With HSEsol, we obtain for a sheet of NiIBr (+1% biaxial strain in its plane) (remark: doubtful) an electron affinity (EA) of 3.79 eV.

Calculations on a two-dimensional (2D) nanosheet of AsSbSeTe2 with DFT-PBEsol (remark: doubtful) yield an electron affinity (EA) of 4.04 eV.

Calculations on a sheet of SnGeBi4Te8 with rev-vdW-DF2 yield an electron affinity (EA) of 4.38 eV.

With SCAN, we obtain for a two-dimensional (2D) nanosheet of GeS2 (biaxially strained in plane by +1.6%) an electron affinity (EA) of 4.37 eV.

Calculations on a two-dimensional (2D) nanosheet of ZrBr2 with hybrid DFT (HSE06) yield an electron affinity (EA) of 3.61 eV.

With HSE06@PBE, we obtain for a two-dimensional (2D) nanosheet of CaH4ZnO4 (biaxially strained in plane by +1%) an electron affinity (EA) of 1.29 eV.

Calculations on a two-dimensional (2D) nanosheet of Sc2SeTe2 (uniaxially strained in-plane by +3%, normal to a shortest lattice vector, remaining dimensions unchanged) with DFT-PBE yield an electron affinity (EA) of 4.63 eV.

With DFT-PBEsol, we obtain for a two-dimensional (2D) nanosheet of WMoSe4 (biaxially strained in plane by +2%) an electron affinity (EA) of 4.02 eV.

With HSE06@PBE, we obtain for a sheet of SnS2 (+4.5% biaxial strain in its plane) an electron affinity (EA) of 5.14 eV.

Calculations on a sheet of BiSbS3 (-1.5% uniaxial strain in its plane, at right angles to a shortest lattice vector) with DFT (r2SCAN) (remark: doubtful) yield an electron affinity (EA) of 5.08 eV.

Calculations on a two-dimensional (2D) nanosheet of Bi2S3 (uniaxially strained by +6% along a shortest lattice vector) with DFT-PBE yield an electron affinity (EA) of 5.67 eV.

With DFT-PBEsol, we obtain for a two-dimensional (2D) nanosheet of GeSb2Se2Te2 (biaxially strained in plane by +0.75%) (remark: doubtful) an electron affinity (EA) of 5.36 eV.

With DFT-PBE, we obtain for a two-dimensional (2D) nanosheet of SnSe (biaxially strained in plane by +1.5%) an electron affinity (EA) of 3.48 eV.

With PW91, we obtain for a sheet of PbO (on the lattice of SnO) an electron affinity (EA) of 1.49 eV.

Calculations on a two-dimensional (2D) nanosheet of BiSbTe3 with DFT-PBEsol yield an electron affinity (EA) of 4.39 eV.

With PW91, we obtain for a two-dimensional (2D) nanosheet of AlP an electron affinity (EA) of 3.09 eV.

Calculations on a two-dimensional (2D) nanosheet of CdZnF4 with HSE06@PBE yield an electron affinity (EA) of 4.36 eV.

With DFT-PBEsol, we obtain for a two-dimensional (2D) nanosheet of ZnGeCl6 (constrained to the ZnGeBr6 lattice) an electron affinity (EA) of 5.55 eV.

With HSE06@PBE, we obtain for a two-dimensional (2D) nanosheet of AlTe an electron affinity (EA) of 3.04 eV.

With DFT (LDA), we obtain for a two-dimensional (2D) nanosheet of MoS2 (uniaxially strained in-plane by +1.6%, normal to a shortest lattice vector, remaining dimensions unchanged) an electron affinity (EA) of 4.36 eV.

Calculations on a two-dimensional (2D) nanosheet of CrCl3 with DFT (LDA) yield an electron affinity (EA) of 4.97 eV.

With r2SCAN+rVV10, we obtain for a two-dimensional (2D) nanosheet of Hf2ZrS2Se4 (remark: doubtful) an electron affinity (EA) of 5.00 eV.

With HSEsol, we obtain for a two-dimensional (2D) nanosheet of CrAsS4 (biaxially strained in plane by +2.25%) (remark: not the ground state) an electron affinity (EA) of 5.31 eV.

With DFT-PBE, we obtain for a sheet of MnPO3 (remark: not the ground state) an electron affinity (EA) of 5.27 eV.

Calculations on a sheet of HfSn3S8 (-1% biaxial strain in its plane) with HSE06@PBE yield an electron affinity (EA) of 5.46 eV.

With optB88-vdW, we obtain for a two-dimensional (2D) nanosheet of GeSc2Te4 (remark: doubtful) an electron affinity (EA) of 5.38 eV.

With DFT-PBEsol, we obtain for a two-dimensional (2D) nanosheet of Ti2Sn2TeS3Se4 (constrained to the Hf2Sn2TeS3Se4 lattice) (remark: doubtful) an electron affinity (EA) of 5.69 eV.

Calculations on a two-dimensional (2D) nanosheet of CdZnCl4 with DFT-PBE yield an electron affinity (EA) of 3.91 eV.

With DFT-PBEsol, we obtain for a two-dimensional (2D) nanosheet of Mo2SeS3 an electron affinity (EA) of 4.21 eV.

Calculations on a sheet of KI with DFT (r2SCAN) yield an electron affinity (EA) of 1.24 eV.

With DFT (r2SCAN), we obtain for a two-dimensional (2D) nanosheet of TiSeTe (remark: doubtful) an electron affinity (EA) of 5.11 eV.

Calculations on a two-dimensional (2D) nanosheet of Ge2SSe with HSE06@PBE yield an electron affinity (EA) of 3.07 eV.